{"compound": "NbWMoMn", "space_group": "F-43m, cubic", "method": "r2SCAN", "Nb 4d PDOS per atom integrated over occupied states": 4.2, "band center ε_4d − EF of occupied Nb states [eV]": -2.92, "W 5d PDOS per atom integrated over occupied states": 4.8, "band center ε_5d − EF of occupied W states [eV]": -3.04, "Mo 4d PDOS per atom integrated over occupied states": 5.4, "band center ε_4d − EF of occupied Mo states [eV]": -2.85}
{"compound": "BiAuSeS", "space_group": "R3m, rhombohedral", "method": "r2SCAN+rVV10", "Bi 6s PDOS per atom integrated over occupied states": 2.0, "occupied Bi 6s band centre relative to the VBM [eV]": -10.19, "Bi 6p PDOS per atom integrated over occupied states": 2.2, "Au 5d PDOS per atom integrated over occupied states": 9.6, "occupied Au 5d band centre relative to the VBM [eV]": -2.77, "Se 4p PDOS per atom integrated over occupied states": 4.6}